Sc2Si (space group P4/nmm) by DFT-r2SCAN → B0 85 GPa
BiNa5Se4 (space group Immm) by r2SCAN shifted to the HSE06 gap + SOC → static refractive index n(0) 2.56, high-frequency dielectric constant 6.53, 589 nm refractive index 3.16, optical birefringence (λ → ∞) 0.103, 589 nm birefringence 0.478, direct absorption onset at α = 1 μm⁻¹ 1.74 eV
Ac2CoPuO8 (space group P-1) by DFT-HSE06 → computed E_gap 2.05 eV
ReCoRa2O6 (space group Fm-3m) by DFT-HSE06 → computed E_gap 1.24 eV
Zn2AuLa3 (space group P4/mmm) by DFT-r2SCAN → electronic density of states N(EF) with SO coupling 0.77 per eV per atom
PtCo3 (space group P4/mmm) by DFT-r2SCAN → mean atomic volume 12.2 Å^3/atom
TbDyO2CN2 (space group P3m1) by DFT-r2SCAN → mean atomic volume 14.0 Å^3/atom
TiCl3 (space group C2/m) by r2SCAN+U+rVV10 → bandgap pressure coefficient αP -81.1 meV/GPa, computed dE_g/d ln V 1.26 eV, computed aV (lowest direct gap) 1.27 eV, d ln M/d ln V 0.07, B 15.5 GPa
MgRhAuZn (space group F-43m) by DFT-r2SCAN → 400–700 nm absorption cross section per volume of a sphere in water in the small-particle limit 23 μm²/μm³, 700–1350 nm absorption cross section per volume of a sphere in water in the small-particle limit 6.3 μm²/μm³
CaV2Ir2 (space group I4/mmm) by DFT-r2SCAN → d ln M/d ln V 4.02, B 147 GPa
Ga2Cu3Sr (space group P6/mmm) by DFT-r2SCAN → ρλ along the worst axis 15.0 ×10⁻¹⁶ Ω m²
Co2Ni4Ga2C (space group P4/mmm) by DFT-r2SCAN (remark: metallic, and in good metals electrons carry most of the heat) → Pugh's ratio B/G 2.06, longitudinal acoustic velocity 6.21 km/s, transverse wave speed cT 3.37 km/s, mean sound velocity vm 3.76 km/s, Debye temperature θD 509 K, minimum lattice thermal conductivity 1.5 W/(m·K)